Ag2 Te4 Ti1 Zn1 (I4̄) | r²SCAN | lowest optical phonon at the zone centre (negative if imaginary) 31.09 cm⁻¹
Hg$_2$Be$_3$S$_5$ (R3m) | HSE | volume 18.4 Å³ per atom
Sc2NiZn (Amm2), on the lattice of Y2NiZn | GGA-PBEsol | lowest optical phonon at the zone centre (negative if imaginary) 69.99 cm⁻¹
NaInHfF6 (P312) | GGA-PBEsol | volume 18.4 Å³ per atom
InGa$_4$N$_5$ (I$\bar{4}$m2) | SevenNet-l3i5 (machine-learned potential) | volume 12.6 Å³ per atom
InGe$_2$ (C2/m) | r²SCAN (remark: without LO-TO splitting) | top optical phonon 124 cm⁻¹
InAlP$_2$ (I$\bar{4}$2d), +3% biaxial strain in the (001) plane, other dimensions held | GGA-PBEsol | lowest optical phonon at the zone centre (negative if imaginary) 84.01 cm⁻¹
Sc$_6$O (P$\bar{3}$1m), at 2 GPa | MACE-MPA-0 (machine-learned potential) | volume 20.1 Å³ per atom
Ba2NF (R-3m), +1.6% biaxial strain in the (0001) plane | BLYP | calculated smallest direct gap 1.263 eV
Al$_6$Si$_5$ (R$\bar{3}$c) | HSE | calculated band gap 1.00 eV
SrSn2N2 (R-3m), on the lattice of CaSn2N2 | vdW-DF2 | calculated band gap 1.01 eV
Rb2NaInF6 (I4/m), +1.2% biaxial strain in the (110) plane | HSE | calculated smallest direct gap 7.691 eV
Ba$_2$CuAu (P6$_3$/mmc), +1.5% uniaxial strain along [1-100], other dimensions held | HSE | density of states within about 0.2 eV of the Fermi level 0.500 states/eV per atom | energy relative to the unstrained cell 1.168 meV/atom | uniaxial stress, positive in tension 0.647 GPa
Bi$_2$Sb$_2$S$_3$Te$_3$ (R$\bar{3}$m), +2.25% shear strain between [1-100] and [0001] | r2SCAN+D3(BJ) | mean distance to the nearest neighbour 2.894 Å | shortest distance from Te to its first shell of neighbours 2.955 Å | longest distance from Te to its first shell of neighbours 3.145 Å
ZrTiAu$_8$ (P4/m) | HSE (remark: doubtful) | density of states within about 0.2 eV of the Fermi level 0.305 states/eV per atom
IrSnSe4 (C2/m), -1.6% biaxial strain in the (100) plane | rVV10 | density of states within about 0.2 eV of the Fermi level 0.685 states/eV per atom | energy relative to the unstrained cell 5.378 meV/atom | mean in-plane stress, positive in tension -2.211 GPa